Simulation summary

rutile niobium dioxide; r²SCAN; calculated band gap 0.00 eV; vs lab value: NbO2 (I41/a): band gap = 0.88 eV
Nb6Zn7 (R-3m), (10-14) face; r²SCAN; work function 4.10 eV
Lu2Ir3B6 (Cmmm), (041) face; r²SCAN; surface energy 2.28 J/m2
Pt7CdGe2 (I4/mmm), (118) face; r²SCAN; work function 5.13 eV
InPF6 (R-3m), (02-21) face; r²SCAN; surface energy 0.10 J/m2
Ta6CN2 (P-31m); r²SCAN; net moment 0.00 μB/atom
Ag7Cd16InGa8S32 (Cm), (100) face; r²SCAN; surface energy 0.39 J/m2
Ti2ZnN (Cmcm), (010) surface; RPBE (remark: on (010), nearest to Ti and Zn); barrier to splitting gaseous H2 in RPBE 0.40 eV; transition-state energy for splitting H2 in RPBE 0.40 eV